First-principles data

## the gas-phase reaction [Mg(SMe)2]2 → 2 Mg(SMe)2
a collision-limit estimate on ωB97M-V//PBE0-D3(BJ) results
remark: not checked against measurements
log10 of an upper bound on the high-pressure rate constant in s⁻¹ (200 °C): -3.0
log10 of an upper bound on the high-pressure rate constant in s⁻¹ (300 °C): 0.9
log10 of an upper bound on the high-pressure rate constant in s⁻¹ (400 °C): 3.6

## gas-phase reaction CH3I → CH2I + H
a collision-limit estimate on ωB97M(2)//PBE0-D3(BJ) results
remark: not checked against measurements
log10 of an upper bound on the high-pressure rate constant in s⁻¹ (200 °C): -29.5
log10 of an upper bound on the high-pressure rate constant in s⁻¹ (300 °C): -21.3
log10 of an upper bound on the high-pressure rate constant in s⁻¹ (400 °C): -15.5

## gas-phase reaction InMe2(NHiPr) → InMe2 + NHiPr
a collision-limit estimate on PBE0-D3(BJ) results
remark: not checked against measurements
log10 of an upper bound on the high-pressure rate constant in s⁻¹ (200 °C): -10.9
log10 of an upper bound on the high-pressure rate constant in s⁻¹ (300 °C): -5.5
log10 of an upper bound on the high-pressure rate constant in s⁻¹ (400 °C): -1.7

## gas-phase reaction RuCl2 → RuCl + Cl
a collision-limit estimate on PBE0-D3(BJ) results
remark: not checked against measurements; spin-orbit coupling is treated only roughly
log10 of an upper bound on the high-pressure rate constant in s⁻¹ (200 °C): -27.9
log10 of an upper bound on the high-pressure rate constant in s⁻¹ (300 °C): -20.2
log10 of an upper bound on the high-pressure rate constant in s⁻¹ (400 °C): -14.7

## gas-phase reaction [AlH2(OMe)]2 → 2 AlH2(OMe)
a collision-limit estimate on CCSD(T)//PBE0-D3(BJ) results
remark: not checked against measurements
log10 of an upper bound on the high-pressure rate constant in s⁻¹ (200 °C): -7.7
log10 of an upper bound on the high-pressure rate constant in s⁻¹ (300 °C): -2.9
log10 of an upper bound on the high-pressure rate constant in s⁻¹ (400 °C): 0.4

## gas-phase reaction Be(NEtMe)2 → Be(NEtMe) + NEtMe
a collision-limit estimate on ωB97M(2)//PBE0-D3(BJ) results
remark: not checked against measurements
log10 of an upper bound on the high-pressure rate constant in s⁻¹ (200 °C): -27.2
log10 of an upper bound on the high-pressure rate constant in s⁻¹ (300 °C): -19.0
log10 of an upper bound on the high-pressure rate constant in s⁻¹ (400 °C): -13.2

## gas-phase reaction BCl3(SMe2) → BCl3 + Me2S
a collision-limit estimate on ωB97M(2)//PBE0-D3(BJ) results
remark: not checked against measurements
log10 of an upper bound on the high-pressure rate constant in s⁻¹ (200 °C): 11.1
log10 of an upper bound on the high-pressure rate constant in s⁻¹ (300 °C): 12.3

## the gas-phase reaction GeCl3(OiPr) → GeCl2(OiPr) + Cl
a collision-limit estimate on r²SCAN-D4//PBE0-D3(BJ) results
remark: not checked against measurements
log10 of an upper bound on the high-pressure rate constant in s⁻¹ (200 °C): -23.0
log10 of an upper bound on the high-pressure rate constant in s⁻¹ (300 °C): -15.9
log10 of an upper bound on the high-pressure rate constant in s⁻¹ (400 °C): -11.0